DFT results

methylated amorphous SiO2 (a model of SiOCH), with 2.8 Si-CH3 and 1.4 OH per nm², carrying the product of O-H* + Ru(dmbd)(CO)3 → O-Ru(CO)3(dmbd·H)*, H2 adsorbed, 1.45 nm² surface unit cell | optB88-vdW//r2SCAN+rVV10 (remark: not checked against measurements; one patch of a glass that a learned potential made; the slab may have a lower form) | energy change on adsorption of the intact molecule (negative if bound) -0.10 eV